Calculated properties

Crystal & Case & Theory & Result \\
\hline
isolated system of one neutral manganese atom and one neutral rubidium atom & lowest-lying electronic state obtained & scalar-relativistic r2SCAN & relative energy E$_{rel}$ of the second-lowest vs. the lowest electronic configuration found at 2 Å 0.46 eV; relative energy E$_{rel}$ of the second-lowest vs. the lowest electronic configuration found at 2.2 Å 0.49 eV; relative energy E$_{rel}$ of the second-lowest vs. the lowest electronic configuration found at 2.4 Å 0.38 eV; relative energy E$_{rel}$ of the second-lowest vs. the lowest electronic configuration found at 2.6 Å 0.30 eV; relative energy E$_{rel}$ of the second-lowest vs. the lowest electronic configuration found at 2.8 Å 0.20 eV; relative energy E$_{rel}$ of the second-lowest vs. the lowest electronic configuration found at 3 Å 0.07 eV \\
isolated system of one neutral titanium atom and one neutral antimony atom & lowest-lying electronic state obtained & scalar-relativistic r2SCAN & relative energy E$_{rel}$ of the second-lowest vs. the lowest electronic configuration found at 1.4 Å 0.57 eV; relative energy E$_{rel}$ of the second-lowest vs. the lowest electronic configuration found at 1.5 Å 0.25 eV; relative energy E$_{rel}$ of the second-lowest vs. the lowest electronic configuration found at 1.8 Å 0.25 eV; relative energy E$_{rel}$ of the second-lowest vs. the lowest electronic configuration found at 2 Å 0.13 eV; relative energy E$_{rel}$ of the second-lowest vs. the lowest electronic configuration found at 2.2 Å 0.04 eV; relative energy E$_{rel}$ of the second-lowest vs. the lowest electronic configuration found at 2.4 Å 0.18 eV \\
isolated system of one neutral fluorine atom and one neutral chromium atom & lowest-lying electronic state obtained & scalar-relativistic r2SCAN & relative energy E$_{rel}$ of the second-lowest vs. the lowest electronic configuration found at 0.45 Å 0.58 eV; relative energy E$_{rel}$ of the second-lowest vs. the lowest electronic configuration found at 0.6 Å 0.79 eV; relative energy E$_{rel}$ of the second-lowest vs. the lowest electronic configuration found at 0.7 Å 0.70 eV; relative energy E$_{rel}$ of the second-lowest vs. the lowest electronic configuration found at 0.8 Å 0.40 eV; relative energy E$_{rel}$ of the second-lowest vs. the lowest electronic configuration found at 0.9 Å 0.30 eV; relative energy E$_{rel}$ of the second-lowest vs. the lowest electronic configuration found at 1 Å 0.40 eV \\
an isolated pair of neutral Cd and Hg atoms & lowest electronic state found & scalar-relativistic r2SCAN & relative energy E$_{rel}$ of the second-lowest vs. the lowest electronic configuration found at 0.45 Å 0.87 eV; relative energy E$_{rel}$ of the second-lowest vs. the lowest electronic configuration found at 0.6 Å 0.81 eV; relative energy E$_{rel}$ of the second-lowest vs. the lowest electronic configuration found at 0.7 Å 0.94 eV; relative energy E$_{rel}$ of the second-lowest vs. the lowest electronic configuration found at 1 Å 0.35 eV; relative energy E$_{rel}$ of the second-lowest vs. the lowest electronic configuration found at 1.3 Å 0.47 eV; relative energy E$_{rel}$ of the second-lowest vs. the lowest electronic configuration found at 1.4 Å 0.56 eV \\
isolated neutral Fe–Fe atom pair & lowest-lying electronic state obtained & scalar-relativistic r2SCAN & relative energy E$_{rel}$ of the second-lowest vs. the lowest electronic configuration found at 0.25 Å 0.06 eV; relative energy E$_{rel}$ of the second-lowest vs. the lowest electronic configuration found at 0.35 Å 0.02 eV; relative energy E$_{rel}$ of the second-lowest vs. the lowest electronic configuration found at 0.45 Å 0.94 eV; relative energy E$_{rel}$ of the second-lowest vs. the lowest electronic configuration found at 0.5 Å 0.12 eV; relative energy E$_{rel}$ of the second-lowest vs. the lowest electronic configuration found at 0.6 Å 0.21 eV; relative energy E$_{rel}$ of the second-lowest vs. the lowest electronic configuration found at 0.7 Å 0.62 eV \\
isolated system of one neutral magnesium atom and one neutral silicon atom & lowest-lying electronic state obtained & scalar-relativistic r2SCAN & relative energy E$_{rel}$ of the second-lowest vs. the lowest electronic configuration found at 1.5 Å 0.02 eV; relative energy E$_{rel}$ of the second-lowest vs. the lowest electronic configuration found at 1.6 Å 0.30 eV; relative energy E$_{rel}$ of the second-lowest vs. the lowest electronic configuration found at 1.8 Å 0.89 eV; relative energy E$_{rel}$ of the second-lowest vs. the lowest electronic configuration found at 2.2 Å 0.94 eV; relative energy E$_{rel}$ of the second-lowest vs. the lowest electronic configuration found at 2.4 Å 0.90 eV \\
isolated system of one neutral sodium atom and one neutral yttrium atom & lowest-lying electronic state obtained & scalar-relativistic r2SCAN & relative energy E$_{rel}$ of the second-lowest vs. the lowest electronic configuration found at 0.6 Å 0.31 eV; relative energy E$_{rel}$ of the second-lowest vs. the lowest electronic configuration found at 0.7 Å 0.33 eV; relative energy E$_{rel}$ of the second-lowest vs. the lowest electronic configuration found at 0.8 Å 0.38 eV; relative energy E$_{rel}$ of the second-lowest vs. the lowest electronic configuration found at 0.9 Å 0.64 eV; relative energy E$_{rel}$ of the second-lowest vs. the lowest electronic configuration found at 1 Å 0.68 eV; relative energy E$_{rel}$ of the second-lowest vs. the lowest electronic configuration found at 1.1 Å 0.68 eV \\
an isolated pair of neutral B and Ta atoms & lowest electronic state found & scalar-relativistic r2SCAN & relative energy E$_{rel}$ of the second-lowest vs. the lowest electronic configuration found at 1.1 Å 0.88 eV; relative energy E$_{rel}$ of the second-lowest vs. the lowest electronic configuration found at 1.2 Å 0.59 eV; relative energy E$_{rel}$ of the second-lowest vs. the lowest electronic configuration found at 1.3 Å 0.25 eV; relative energy E$_{rel}$ of the second-lowest vs. the lowest electronic configuration found at 1.4 Å 0.03 eV; relative energy E$_{rel}$ of the second-lowest vs. the lowest electronic configuration found at 1.5 Å 0.19 eV; relative energy E$_{rel}$ of the second-lowest vs. the lowest electronic configuration found at 1.6 Å 0.36 eV \\
isolated system of one neutral rhodium atom and one neutral indium atom & lowest-lying electronic state obtained & scalar-relativistic r2SCAN & relative energy E$_{rel}$ of the second-lowest vs. the lowest electronic configuration found at 1.8 Å 0.60 eV; relative energy E$_{rel}$ of the second-lowest vs. the lowest electronic configuration found at 2 Å 0.13 eV; relative energy E$_{rel}$ of the second-lowest vs. the lowest electronic configuration found at 2.2 Å 0.08 eV \\
isolated system of one neutral palladium atom and one neutral cadmium atom & lowest-lying electronic state obtained & scalar-relativistic r2SCAN & relative energy E$_{rel}$ of the second-lowest vs. the lowest electronic configuration found at 1.2 Å 0.16 eV; relative energy E$_{rel}$ of the second-lowest vs. the lowest electronic configuration found at 1.3 Å 0.57 eV \\
isolated system of one neutral lithium atom and one neutral potassium atom & lowest-lying electronic state obtained & scalar-relativistic r2SCAN & relative energy E$_{rel}$ of the second-lowest vs. the lowest electronic configuration found at 0.05 Å 0.09 eV; relative energy E$_{rel}$ of the second-lowest vs. the lowest electronic configuration found at 0.07 Å 0.19 eV; relative energy E$_{rel}$ of the second-lowest vs. the lowest electronic configuration found at 0.1 Å 0.46 eV; relative energy E$_{rel}$ of the second-lowest vs. the lowest electronic configuration found at 0.125 Å 0.07 eV; relative energy E$_{rel}$ of the second-lowest vs. the lowest electronic configuration found at 0.25 Å 0.96 eV; relative energy E$_{rel}$ of the second-lowest vs. the lowest electronic configuration found at 0.3 Å 0.55 eV \\
isolated system of one neutral oxygen atom and one neutral rhodium atom & lowest-lying electronic state obtained & scalar-relativistic r2SCAN & relative energy E$_{rel}$ of the second-lowest vs. the lowest electronic configuration found at 0.2 Å 0.61 eV; relative energy E$_{rel}$ of the second-lowest vs. the lowest electronic configuration found at 0.25 Å 0.98 eV; relative energy E$_{rel}$ of the second-lowest vs. the lowest electronic configuration found at 0.6 Å 0.09 eV; relative energy E$_{rel}$ of the second-lowest vs. the lowest electronic configuration found at 0.7 Å 0.36 eV; relative energy E$_{rel}$ of the second-lowest vs. the lowest electronic configuration found at 0.8 Å 0.41 eV; relative energy E$_{rel}$ of the second-lowest vs. the lowest electronic configuration found at 0.9 Å 0.30 eV \\
an isolated pair of neutral N and Ca atoms & lowest electronic state found & scalar-relativistic r2SCAN & relative energy E$_{rel}$ of the second-lowest vs. the lowest electronic configuration found at 0.7 Å 0.78 eV; relative energy E$_{rel}$ of the second-lowest vs. the lowest electronic configuration found at 1.8 Å 0.35 eV \\
an isolated pair of neutral Lu and Pt atoms & lowest electronic state found & scalar-relativistic r2SCAN & relative energy E$_{rel}$ of the second-lowest vs. the lowest electronic configuration found at 1.1 Å 0.31 eV; relative energy E$_{rel}$ of the second-lowest vs. the lowest electronic configuration found at 1.2 Å 0.26 eV; relative energy E$_{rel}$ of the second-lowest vs. the lowest electronic configuration found at 1.4 Å 0.27 eV; relative energy E$_{rel}$ of the second-lowest vs. the lowest electronic configuration found at 1.5 Å 0.54 eV; relative energy E$_{rel}$ of the second-lowest vs. the lowest electronic configuration found at 1.6 Å 0.79 eV \\
isolated system of one neutral tin atom and one neutral lutetium atom & lowest-lying electronic state obtained & scalar-relativistic r2SCAN & relative energy E$_{rel}$ of the second-lowest vs. the lowest electronic configuration found at 0.9 Å 0.67 eV; relative energy E$_{rel}$ of the second-lowest vs. the lowest electronic configuration found at 1 Å 0.28 eV; relative energy E$_{rel}$ of the second-lowest vs. the lowest electronic configuration found at 1.1 Å 0.12 eV; relative energy E$_{rel}$ of the second-lowest vs. the lowest electronic configuration found at 1.2 Å 0.19 eV; relative energy E$_{rel}$ of the second-lowest vs. the lowest electronic configuration found at 1.3 Å 0.23 eV; relative energy E$_{rel}$ of the second-lowest vs. the lowest electronic configuration found at 1.4 Å 0.73 eV \\
isolated system of one neutral oxygen atom and one neutral chromium atom & lowest-lying electronic state obtained & scalar-relativistic r2SCAN & relative energy E$_{rel}$ of the second-lowest vs. the lowest electronic configuration found at 0.125 Å 0.34 eV; relative energy E$_{rel}$ of the second-lowest vs. the lowest electronic configuration found at 0.15 Å 0.32 eV; relative energy E$_{rel}$ of the second-lowest vs. the lowest electronic configuration found at 0.2 Å 0.19 eV; relative energy E$_{rel}$ of the second-lowest vs. the lowest electronic configuration found at 0.25 Å 0.71 eV; relative energy E$_{rel}$ of the second-lowest vs. the lowest electronic configuration found at 0.3 Å 0.86 eV; relative energy E$_{rel}$ of the second-lowest vs. the lowest electronic configuration found at 0.35 Å 0.73 eV \\
isolated system of one neutral manganese atom and one neutral iridium atom & lowest-lying electronic state obtained & scalar-relativistic r2SCAN & relative energy E$_{rel}$ of the second-lowest vs. the lowest electronic configuration found at 1.3 Å 0.59 eV; relative energy E$_{rel}$ of the second-lowest vs. the lowest electronic configuration found at 1.4 Å 0.54 eV; relative energy E$_{rel}$ of the second-lowest vs. the lowest electronic configuration found at 1.5 Å 0.08 eV; relative energy E$_{rel}$ of the second-lowest vs. the lowest electronic configuration found at 1.6 Å 0.24 eV; relative energy E$_{rel}$ of the second-lowest vs. the lowest electronic configuration found at 1.8 Å 0.08 eV; relative energy E$_{rel}$ of the second-lowest vs. the lowest electronic configuration found at 2 Å 0.12 eV \\
isolated system of one neutral sulfur atom and one neutral titanium atom & lowest-lying electronic state obtained & scalar-relativistic r2SCAN & relative energy E$_{rel}$ of the second-lowest vs. the lowest electronic configuration found at 0.2 Å 0.65 eV; relative energy E$_{rel}$ of the second-lowest vs. the lowest electronic configuration found at 0.25 Å 0.74 eV; relative energy E$_{rel}$ of the second-lowest vs. the lowest electronic configuration found at 0.3 Å 0.79 eV; relative energy E$_{rel}$ of the second-lowest vs. the lowest electronic configuration found at 0.35 Å 0.02 eV; relative energy E$_{rel}$ of the second-lowest vs. the lowest electronic configuration found at 0.4 Å 0.56 eV; relative energy E$_{rel}$ of the second-lowest vs. the lowest electronic configuration found at 0.45 Å 0.75 eV \\
isolated system of one neutral zirconium atom and one neutral silver atom & lowest-lying electronic state obtained & scalar-relativistic r2SCAN & relative energy E$_{rel}$ of the second-lowest vs. the lowest electronic configuration found at 0.8 Å 0.45 eV; relative energy E$_{rel}$ of the second-lowest vs. the lowest electronic configuration found at 0.9 Å 0.58 eV; relative energy E$_{rel}$ of the second-lowest vs. the lowest electronic configuration found at 1 Å 0.85 eV; relative energy E$_{rel}$ of the second-lowest vs. the lowest electronic configuration found at 1.1 Å 0.57 eV; relative energy E$_{rel}$ of the second-lowest vs. the lowest electronic configuration found at 1.2 Å 0.19 eV; relative energy E$_{rel}$ of the second-lowest vs. the lowest electronic configuration found at 1.3 Å 0.02 eV \\
an isolated pair of neutral Sb and La atoms & lowest electronic state found & scalar-relativistic r2SCAN & relative energy E$_{rel}$ of the second-lowest vs. the lowest electronic configuration found at 1.1 Å 0.61 eV; relative energy E$_{rel}$ of the second-lowest vs. the lowest electronic configuration found at 1.2 Å 0.70 eV; relative energy E$_{rel}$ of the second-lowest vs. the lowest electronic configuration found at 1.3 Å 0.66 eV; relative energy E$_{rel}$ of the second-lowest vs. the lowest electronic configuration found at 1.4 Å 0.53 eV; relative energy E$_{rel}$ of the second-lowest vs. the lowest electronic configuration found at 1.5 Å 0.29 eV; relative energy E$_{rel}$ of the second-lowest vs. the lowest electronic configuration found at 1.6 Å 0.19 eV \\
isolated system of one neutral manganese atom and one neutral arsenic atom & lowest-lying electronic state obtained & scalar-relativistic r2SCAN & relative energy E$_{rel}$ of the second-lowest vs. the lowest electronic configuration found at 0.25 Å 0.99 eV; relative energy E$_{rel}$ of the second-lowest vs. the lowest electronic configuration found at 0.7 Å 0.01 eV; relative energy E$_{rel}$ of the second-lowest vs. the lowest electronic configuration found at 0.8 Å 0.19 eV; relative energy E$_{rel}$ of the second-lowest vs. the lowest electronic configuration found at 0.9 Å 0.15 eV; relative energy E$_{rel}$ of the second-lowest vs. the lowest electronic configuration found at 1 Å 0.15 eV; relative energy E$_{rel}$ of the second-lowest vs. the lowest electronic configuration found at 1.1 Å 0.15 eV \\
isolated system of one neutral potassium atom and one neutral tungsten atom & lowest-lying electronic state obtained & scalar-relativistic r2SCAN & relative energy E$_{rel}$ of the second-lowest vs. the lowest electronic configuration found at 1.2 Å 0.73 eV; relative energy E$_{rel}$ of the second-lowest vs. the lowest electronic configuration found at 1.3 Å 0.49 eV; relative energy E$_{rel}$ of the second-lowest vs. the lowest electronic configuration found at 1.4 Å 0.34 eV; relative energy E$_{rel}$ of the second-lowest vs. the lowest electronic configuration found at 1.5 Å 0.01 eV; relative energy E$_{rel}$ of the second-lowest vs. the lowest electronic configuration found at 1.6 Å 0.16 eV; relative energy E$_{rel}$ of the second-lowest vs. the lowest electronic configuration found at 1.8 Å 0.29 eV \\
an isolated pair of neutral Ni and Ba atoms & lowest electronic state found & scalar-relativistic r2SCAN & relative energy E$_{rel}$ of the second-lowest vs. the lowest electronic configuration found at 0.9 Å 0.97 eV; relative energy E$_{rel}$ of the second-lowest vs. the lowest electronic configuration found at 1.1 Å 0.95 eV; relative energy E$_{rel}$ of the second-lowest vs. the lowest electronic configuration found at 1.2 Å 0.78 eV; relative energy E$_{rel}$ of the second-lowest vs. the lowest electronic configuration found at 1.3 Å 0.66 eV; relative energy E$_{rel}$ of the second-lowest vs. the lowest electronic configuration found at 1.4 Å 0.62 eV; relative energy E$_{rel}$ of the second-lowest vs. the lowest electronic configuration found at 1.5 Å 0.64 eV \\
isolated system of one neutral indium atom and one neutral tantalum atom & lowest-lying electronic state obtained & scalar-relativistic r2SCAN & relative energy E$_{rel}$ of the second-lowest vs. the lowest electronic configuration found at 1.5 Å 0.37 eV; relative energy E$_{rel}$ of the second-lowest vs. the lowest electronic configuration found at 1.6 Å 0.02 eV; relative energy E$_{rel}$ of the second-lowest vs. the lowest electronic configuration found at 1.8 Å 0.31 eV; relative energy E$_{rel}$ of the second-lowest vs. the lowest electronic configuration found at 2 Å 0.10 eV; relative energy E$_{rel}$ of the second-lowest vs. the lowest electronic configuration found at 2.2 Å 0.25 eV; relative energy E$_{rel}$ of the second-lowest vs. the lowest electronic configuration found at 2.4 Å 0.06 eV \\